Calculations on KCaPt<sub>2</sub>P<sub>2</sub> (Imm2, no. 44) with r²SCAN yield a calculated band gap of 0.0 eV.